Simulation summary

- monoclinic Sc<sub>2</sub>Pt<sub>2</sub>Sn [C2/c], Mössbauer hyperfine parameters of 119Sn: r²SCAN Sn IS vs. CaSnO<sub>3</sub> or SnO<sub>2</sub> 1.57 mm/s, Sn quadrupole splitting 0.22 mm/s, EFG tensor eigenvalue V<sub>zz</sub> for Sn -2.68 ×10²¹ V/m², tin electric field gradient (EFG) asymmetry parameter 0.06